Computed values

At the r²SCAN+rVV10 level, the etch step *IrCl2 + *Cl → IrCl3(g) (the Ir is an adatom, and takes Cl from the terrace) on Ir(111) bearing 5.9 terrace Cl per nm² (1.02 nm² surface cell) shows a transition-state Bader charge of the reacting Cl atom of -0.35 e.

At the LAK on r²SCAN geometries level, a Ga atom (bonded to 4 O; 3.82 Å from the defect) at interstitial H (charge -1; as H on metal; nearest metals In at 1.9 Å, In at 1.9 Å, Ga at 2.8 Å, Ga at 2.9 Å and In at 3.2 Å) in amorphous oxide with a metal composition of In:Ga:Zn = 4:2:3 (remark: such values missed their lab check; a learned potential made the glass; usually not the lowest form at this charge) shows a quadrupole interaction constant C_Q of the ⁷¹Ga nucleus of -12.7 MHz.

According to RPBE//r²SCAN+rVV10, the reaction O(surface) + 2 HBr(g) → 2 Br(surface) + H2O(g) on initially clean a-HfO2 after O → 2 Br exchange at 0.8 O sites per nm² (1.20 nm² surface cell) (remark: not checked against measurements; one patch of a glass that a learned potential made) has a coverage-averaged reaction energy, 0 → this coverage of -1.75 eV.

According to ωB97M-V//ωB97X-D3(BJ), the gas-phase dissociative electron attachment e⁻ + TaEtCl2 → TaCl2 + C2H5⁻ (remark: not checked against measurements; a ground state's spin is unsure) has an Eth (thermochemical, 0 K) of 3.16 eV.

According to PBE0-D3(BJ)//ωB97X-D3(BJ), H⁺ fragment ion production via e⁻ + SiH(CF3) → Si(CF3) + H⁺ + 2e⁻ in the gas phase (remark: not checked against measurements) has an Eth (thermochemical, 0 K) of 16.74 eV.

At the RPBE on r²SCAN geometries level, substitutional Y on the Al site at the maximum of the generalized stacking fault energy (GSFE) curve for 1/6[11-2] slip on the (111) plane in Al (Fm-3m) (remark: not checked against measurements) shows a segregation energy at the site closest to the fault plane (negative = bound) of -0.313 eV.

According to PBE0-D3(BJ) on r²SCAN+rVV10 geometries, the reaction Si-O + HF → Si-F + H-O of one molecule with one Si-O bond in amorphous SiO_x (x = 1.75) in a supercell of composition Si40O70 (single representative bond, d(Si–O) = 1.63 Å, ∠Si–O–Si = 147°, attacked Si bonded to 3 O + 1 Si, leaving O to 2 Si) (remark: the glass is a bond-switching model; the attacked bond doesn't fully break) has a calculated transition-state band gap at Γ of 6.47 eV and a calculated HOMO–LUMO gap of the product cell at Γ of 6.38 eV.

According to r²SCAN+rVV10, one HCl molecule in hydrogenated amorphous carbon (a-C:H) with 36% H (modelled as C96H54) (at one cell's lowest site, centred 2.72 Å from the nearest atom of the undisturbed glass, closest contact H to H 2.26 Å, at rest) (remark: the glass is a bond-switching model; for the intact gas, which may also react with the glass) has a maximum guest harmonic frequency in the frozen-host approximation of 2770 cm-1, a harmonic wavenumber ν̃ of the 2nd highest guest mode in a rigid glass matrix of 340 cm-1, a 3rd highest harmonic eigenfrequency of the guest with the glass immobilised of 260 cm-1, a harmonic vibrational frequency of the guest's 4th highest mode with the glass atoms frozen of 80 cm-1, a harmonic vibrational frequency of the guest's 5th highest mode with the glass atoms frozen of 60 cm-1 and a harmonic vibrational frequency of the guest's 6th highest mode with the glass atoms frozen of 50 cm-1.